Calculated properties

Cu2CdSnSe2S2 (C2, No. 5), chlorine interstitial; the study of a defect (r2SCAN, against HSE06's band edges); ΔEf of the defect at midgap under optimal growth conditions for its formation: 2.68 eV; formation energy of the interstitial with the Fermi level at midgap, referenced to the pure element: 1.20 eV
ilmenite NaSbO3 (R-3, No. 148); G₀W₀@r2SCAN (with r2SCAN's spin-orbit coupling added); calculated Eg^dir (G0W0+SOC): 5.89 eV; calculated Eg,dir − Eg (G0W0+SOC): 0.18 eV
CaB2C2 (I4/mcm, No. 140); r2SCAN+rVV10; density: 2.72 g/cc; E_hull (compound itself excluded from the hull): -76 meV per atom; energy of cohesion: 6.48 eV/atom
BiGeTe3 (P-31m, No. 162), neutral germanium monovacancy; r2SCAN+rVV10; change in net spin moment caused by a single vacancy: 0.00 Bohr magnetons
BaCu2Ga(0001) surface (R-3m, No. 166); r2SCAN+rVV10; vacuum work function: 2.11 eV
Rb2BaNb2O7 (C2/m, No. 12); r2SCAN; net magnetic moment μ: 0.00 μB per atom
TiV2O6 (Cm, No. 8); r2SCAN+U; ΔEf: -2.65 eV/atom
Cs4SiTe4 (P-43n, No. 218); HSE06; calculated Eg: 2.82 eV